r2SCAN+rVV10 gives C16H15N3O2S (space group P-1) a shortest H–N bond length of 1.03 Å, a shortest C–H bond length of 1.08 Å, a shortest C–N bond length of 1.29 Å, a nearest-neighbour spacing d(C–C) of 1.38 Å and a shortest O–S bond length of 1.44 Å.
r²SCAN gives YPd₇ (space group Fm-3m, No. 225) a modulus of rigidity of 47.6 GPa, a Young's modulus E of 130 GPa, a Poisson ratio of 0.36, a mass per unit volume of 10.8 g/cc, a bulk modulus of elasticity of 158 GPa and an elastic anisotropy (universal index) of 2.0.
r²SCAN predicts that CuScTeO₆ (space group P4₂nm, No. 102) has an E_f of -1.69 eV per atom.
r²SCAN predicts that Ru₄PdAl₅ (space group P4/mmm, No. 123) has an E_f of -0.79 eV per atom.
r²SCAN predicts that Sr₂Ag₂Au (space group C2/m, No. 12) has a real part ε1 of the complex permittivity for 633 nm light of -5.0 and an imaginary relative permittivity (2nk) at 633 nm of 11.
r²SCAN gives Sr₂CaPt₇B₂ (space group R-3m, No. 166) an atomic volume of 17.1 Å3/atom.
r²SCAN predicts that Ti₆CN₃ (space group P2₁/m, No. 11) has an average Bader volume per Ti atom of 10.6 Å^3, an average Bader volume per C atom of 13.3 Å^3 and an average Bader volume per N atom of 11.5 Å^3.
r2SCAN+rVV10 gives Y₆Sb₂Te₃Se (space group C2/m, No. 12) a modulus of rigidity of 38.0 GPa, a Young's modulus E of 96.0 GPa, a Poisson ratio of 0.26, a mass per unit volume of 6.05 g/cc, a bulk modulus of elasticity of 68.0 GPa and an elastic anisotropy (universal index) of 1.8.
r2SCAN+rVV10 gives CsCuSe₄ (space group P2₁2₁2₁, No. 19) a CBM effective mass of 0.84 m_e.
r²SCAN gives Ca₂AgAl₆ (space group C2/m, No. 12) a calcium electric field gradient (Vzz) of 0.81 ×10²¹ V/m², an asymmetry parameter η of the Ca EFG tensor of 0.30, a modulus of the calcium nuclear quadrupole coupling e²Qq/h of 0.800 MHz, a highest ν_NQR(Ca) of 0.170 MHz, a silver electric field gradient (Vzz) of -0.84 ×10²¹ V/m² and an asymmetry parameter η of the Ag EFG tensor of 0.59.
r2SCAN+SOC gives Ba₃Mo₂O₉ (space group R-3c, No. 167) a spin-orbit-induced spin splitting in the valence band of 0.00 meV, a spin-splitting coefficient αVB of 0.00 eV Å, a spin splitting ΔCB of 0.00 meV and a conduction-band spin-splitting coefficient α of 0.00 eV Å.
r²SCAN gives TaWMo₂ (space group P4/mmm, No. 123) an absorptive part ε2 of the interband dielectric function averaged from 800 to 2500 nm of 27.